First-principles data

HSE06 predicts that a C dangling bond (backed by three C, a C on a Si site of the top layer) with As in place of the C near the interface of SiO2 on the polar faces of 4H-SiC (model 4) (1.1 Å into the 4H-SiC from interface 1, the Si face, (0001), of 4H-SiC against SiO2) (remark: one site in one model) has a spin-only total magnetic moment of the supercell, charge state +2 of 0.00 μB, a minimum bond length at the As atom (As–C bond), charge state +2 of 1.848 Å and an IAO atomic charge of As for the defect in charge state +2 of 1.29 e.
HSE06 gives Bi substitutional at the Mo site of freestanding single-layer 2H-MoSe2 (remark: may be a broken-symmetry spin state; such sites, shapes and spins missed their lab check) an overall spin moment when the charge is -1 of 0.0 μB.
HSE06 predicts that an N dangling bond (two Si back-bonds) carrying added H in the interface region of Si3N4 on polar GaN (interface 2, GaN (000-1) (N face)/amorphous Si3N4, d = 4.6 Å into the Si3N4) (remark: one site in one model) has a spin-only total magnetic moment of the supercell, charge state 0 of 0.00 μB.
HSE06 predicts that O vacancy with added S near the amorphous HfO2/amorphous In2O3 interface (distance from interface 1 into the amorphous In2O3: 2.4 Å) (remark: one site in one model; the passivant doesn't stay bonded at the defect) has a spin-only total magnetic moment of the supercell, charge state +5 of 1 μB, a minimum bond length at the S atom (S–O bond), charge state +5 of 1.495 Å, an IAO atomic charge of S for the defect in charge state +5 of 1.31 e and a Hirshfeld spin moment of the S atom carrying the most spin, charge state +5 of 0.48 μB.